{"formula": "Al₄In₂As₅Sb", "sg": "No. 156", "case": "Ge incorporated on the Al sublattice (site 2 of 4), 1 out of 16", "xc": "PBEsol", "remark": "doubtful: the moment doesn't fit the electron count, so bands are partly filled on this k-mesh", "calculated occupied-unoccupied gap [eV]": 0.000}
{"formula": "CdCu₂GeS₂Te₂", "sg": "No. 5", "case": "Bi incorporated on the Cd sublattice, 1 out of 4", "xc": "r2SCAN", "calculated occupied-unoccupied gap [eV]": 0.000, "calculated maximum gap around the Fermi energy [eV]": 0.207}
{"formula": "Ga₄NPAs₂", "sg": "No. 115", "case": "Si incorporated on the As sublattice, 1 out of 8", "xc": "SOGGA", "calculated occupied-unoccupied gap [eV]": 0.000}
{"formula": "Ag₂MgGeTe₄", "sg": "No. 121", "case": "neutral Mg-on-Ge antisite defect, 32-site supercell", "xc": "HSE06", "calculated occupied-unoccupied gap [eV]": 0.000, "net μ_spin per cell [Bohr magnetons]": 1.999, "maximum local spin moment [Bohr magnetons]": 0.145}